DFT (r2SCAN) predicts that hexagonal Ta6Ba3Si4O26 [P-62m] (for T = 600 K) has a c-axis phonon thermal conductivity kph of 2.7 W m⁻¹ K⁻¹.
DFT (r2SCAN) gives UO2Cl2 [Pnma] (at 300 K) a κ_lat of 1.8 W m⁻¹ K⁻¹, a monoisotopic lattice thermal conductivity of 1.9 W m⁻¹ K⁻¹, a phonon thermal conductivity for a grain size of 100 nm of 1.5 W m⁻¹ K⁻¹, a thermal diffusivity of the lattice of 1.1 mm²/s and a heat-capacity-weighted anharmonic phonon linewidth as a percentage of frequency of 2.4.
DFT (r2SCAN) gives monoclinic LaP5O14 (lanthanum ultraphosphate) [P21/c] (for T = 300 K) a lattice thermal conductivity κL in the a direction of 1.9 W m⁻¹ K⁻¹, a κ_lat (b axis) of 0.64 W m⁻¹ K⁻¹ and a c-axis phonon thermal conductivity kph of 1.3 W m⁻¹ K⁻¹.
DFT (r2SCAN) predicts that alpha-cadmium(II) sulfate [Pmn21] (for T = 300 K) has a lattice thermal conductivity κL in the a direction of 1.7 W m⁻¹ K⁻¹, a κ_lat (b axis) of 1.6 W m⁻¹ K⁻¹ and a c-axis phonon thermal conductivity kph of 1.6 W m⁻¹ K⁻¹.
DFT (r2SCAN) predicts that BaSb2B2O7 [R32] (at 300 K) has a κ_lat of 1.7 W m⁻¹ K⁻¹, a monoisotopic lattice thermal conductivity of 1.7 W m⁻¹ K⁻¹, a phonon thermal conductivity for a grain size of 100 nm of 1.5 W m⁻¹ K⁻¹, a thermal diffusivity of the lattice of 0.85 mm²/s and a heat-capacity-weighted anharmonic phonon linewidth as a percentage of frequency of 3.7.
DFT (r2SCAN) predicts that ZnSeO4·H2O [C2/c] (at 300 K) has a lattice thermal conductivity κL in the a direction of 3.5 W m⁻¹ K⁻¹, a κ_lat (b axis) of 2.9 W m⁻¹ K⁻¹ and a c-axis phonon thermal conductivity kph of 2.9 W m⁻¹ K⁻¹.
DFT (r2SCAN) predicts that hexagonal Sr5O13P3 [P63/m] (for T = 300 K) has a κ_lat of 1.2 W m⁻¹ K⁻¹, a monoisotopic lattice thermal conductivity of 1.2 W m⁻¹ K⁻¹, a phonon thermal conductivity for a grain size of 100 nm of 1.1 W m⁻¹ K⁻¹, a thermal diffusivity of the lattice of 0.59 mm²/s and a heat-capacity-weighted anharmonic phonon linewidth as a percentage of frequency of 5.1.
DFT (r2SCAN) predicts that orthorhombic LiH2PO4 (lithium phosphate monobasic) [Pna21] (for T = 300 K) has a κ_lat of 3.4 W m⁻¹ K⁻¹, a monoisotopic lattice thermal conductivity of 3.4 W m⁻¹ K⁻¹, a phonon thermal conductivity for a grain size of 100 nm of 2.5 W m⁻¹ K⁻¹, a thermal diffusivity of the lattice of 1.6 mm²/s and a heat-capacity-weighted anharmonic phonon linewidth as a percentage of frequency of 2.2.